DFT results

Formula & Theory & Remark & Result \\
\hline
crystalline tungsten mononitride deposited on amorphous zirconia, with 2 interfacial O atoms per nm² & DFT-r2SCAN & a learned potential made the glass & Φ$_{m}$,vac (separated metal slab) 5.050 eV; unrelaxed work of separation 3.532 J/m^2 \\
Al3Zr on amorphous ZrO2 & DFT-r2SCAN & a learned potential made the glass & Φ$_{m}$,vac (separated metal slab) 3.966 eV; unrelaxed work of separation 2.151 J/m^2 \\
crystalline Nb$_{3}$AlN$_{4}$ deposited on amorphous alumina, with 2 interfacial O atoms per nm² & DFT-r2SCAN & a learned potential made the glass & Φ$_{m}$,vac (separated metal slab) 4.490 eV; unrelaxed work of separation 3.330 J/m^2 \\
largely disordered Lu$_{3}$Ta deposited on amorphous hafnium oxide, with 2 interfacial O atoms per nm² & DFT-r2SCAN & a learned potential made the glass & Φ$_{m}$,vac (separated metal slab) 3.306 eV; unrelaxed work of separation 4.559 J/m^2 \\
crystalline Au on amorphous ZrO2 with 2 O/nm² between them & DFT-r2SCAN & a learned potential made the glass & Φ$_{m}$,vac (separated metal slab) 6.154 eV; unrelaxed work of separation 2.020 J/m^2 \\
largely disordered lead deposited on amorphous zirconia, with 4.5 interfacial O atoms per nm² & DFT-r2SCAN & a learned potential made the glass & Φ$_{m}$,vac (separated metal slab) 4.909 eV \\
CdRu on amorphous Al2O3 & DFT-r2SCAN & a learned potential made the glass & Φ$_{m}$,vac (separated metal slab) 3.874 eV; unrelaxed work of separation 0.615 J/m^2 \\
largely disordered BaRu deposited on amorphous hafnium oxide & DFT-r2SCAN & a learned potential made the glass & Φ$_{m}$,vac (separated metal slab) 2.439 eV; unrelaxed work of separation 2.724 J/m^2 \\
Y$_{3}$Ru deposited on amorphous zirconia & DFT-r2SCAN & a learned potential made the glass & Φ$_{m}$,vac (separated metal slab) 3.036 eV \\
Sn$_{3}$Hf deposited on amorphous alumina & DFT-r2SCAN & a learned potential made the glass & Φ$_{m}$,vac (separated metal slab) 4.289 eV; unrelaxed work of separation 0.626 J/m^2 \\
largely disordered TlW deposited on amorphous hafnium silicate & DFT-r2SCAN & a learned potential made the glass & Φ$_{m}$,vac (separated metal slab) 3.782 eV; unrelaxed work of separation 0.912 J/m^2 \\
Mo$_{3}$Ni deposited on amorphous zirconia & DFT-r2SCAN & a learned potential made the glass & Φ$_{m}$,vac (separated metal slab) 4.136 eV; unrelaxed work of separation 2.767 J/m^2 \\
MoW deposited on amorphous hafnium oxide & DFT-r2SCAN & a learned potential made the glass & Φ$_{m}$,vac (separated metal slab) 4.124 eV; unrelaxed work of separation 2.669 J/m^2 \\
V$_{3}$Ti deposited on amorphous alumina & DFT-r2SCAN & a learned potential made the glass & Φ$_{m}$,vac (separated metal slab) 3.615 eV; unrelaxed work of separation 3.427 J/m^2 \\
largely disordered CaZr deposited on amorphous hafnium oxide, with 2 interfacial O atoms per nm² & DFT-r2SCAN & a learned potential made the glass & Φ$_{m}$,vac (separated metal slab) 3.007 eV; unrelaxed work of separation 3.587 J/m^2 \\
crystalline Mo$_{3}$WN$_{4}$ deposited on amorphous zirconia & DFT-r2SCAN & a learned potential made the glass & Φ$_{m}$,vac (separated metal slab) 4.869 eV; unrelaxed work of separation 2.929 J/m^2 \\
largely disordered AlTl on amorphous ZrO2 with 7 O/nm² between them & DFT-r2SCAN & a learned potential made the glass & Φ$_{m}$,vac (separated metal slab) 4.841 eV \\
trinickel aluminide deposited on amorphous zirconia & DFT-r2SCAN & a learned potential made the glass & Φ$_{m}$,vac (separated metal slab) 4.295 eV; unrelaxed work of separation 2.069 J/m^2 \\
crystalline NiRe deposited on amorphous alumina, with 4.5 interfacial O atoms per nm² & DFT-r2SCAN & a learned potential made the glass & Φ$_{m}$,vac (separated metal slab) 5.662 eV; unrelaxed work of separation 2.189 J/m^2 \\
largely disordered Hf$_{3}$Be deposited on amorphous hafnium oxide, with 4.5 interfacial O atoms per nm² & DFT-r2SCAN & a learned potential made the glass & Φ$_{m}$,vac (separated metal slab) 3.593 eV \\
crystalline NbVC$_{2}$ deposited on amorphous alumina, with 7 interfacial O atoms per nm² & DFT-r2SCAN & a learned potential made the glass & Φ$_{m}$,vac (separated metal slab) 5.095 eV \\
crystalline IrW deposited on amorphous hafnium silicate & DFT-r2SCAN & a learned potential made the glass & Φ$_{m}$,vac (separated metal slab) 5.002 eV; unrelaxed work of separation 1.614 J/m^2 \\
Cd$_{3}$Pb deposited on amorphous alumina & DFT-r2SCAN & a learned potential made the glass & Φ$_{m}$,vac (separated metal slab) 3.910 eV; unrelaxed work of separation 0.392 J/m^2 \\
crystalline W$_{3}$AlC$_{4}$ deposited on amorphous hafnium silicate, with 2 interfacial O atoms per nm² & DFT-r2SCAN & a learned potential made the glass & Φ$_{m}$,vac (separated metal slab) 4.884 eV; unrelaxed work of separation 1.647 J/m^2 \\
PdW deposited on amorphous zirconia & DFT-r2SCAN & a learned potential made the glass & Φ$_{m}$,vac (separated metal slab) 4.417 eV; unrelaxed work of separation 1.726 J/m^2 \\
crystalline ZrAlN$_{2}$ deposited on amorphous hafnium silicate, with 4.5 interfacial O atoms per nm² & DFT-r2SCAN & a learned potential made the glass & Φ$_{m}$,vac (separated metal slab) 4.539 eV \\
crystalline HfMoN$_{2}$ deposited on amorphous alumina, with 7 interfacial O atoms per nm² & DFT-r2SCAN & a learned potential made the glass & Φ$_{m}$,vac (separated metal slab) 5.634 eV \\
crystalline HfTiC$_{2}$ deposited on amorphous hafnium oxide, with 2 interfacial O atoms per nm² & DFT-r2SCAN & a learned potential made the glass & Φ$_{m}$,vac (separated metal slab) 4.656 eV; unrelaxed work of separation 3.748 J/m^2 \\
crystalline HfTi on amorphous HfO2 with 7 O/nm² between them & DFT-r2SCAN & a learned potential made the glass & Φ$_{m}$,vac (separated metal slab) 4.023 eV; unrelaxed work of separation 3.550 J/m^2 \\
Ni$_{3}$Ru deposited on amorphous alumina & DFT-r2SCAN & a learned potential made the glass & Φ$_{m}$,vac (separated metal slab) 4.457 eV; unrelaxed work of separation 1.566 J/m^2 \\
Sb3Ag on amorphous ZrO2 & DFT-r2SCAN & a learned potential made the glass & Φ$_{m}$,vac (separated metal slab) 4.422 eV; unrelaxed work of separation 0.342 J/m^2 \\
CoNi on amorphous HfO2 & DFT-r2SCAN & a learned potential made the glass & Φ$_{m}$,vac (separated metal slab) 4.365 eV; unrelaxed work of separation 2.000 J/m^2 \\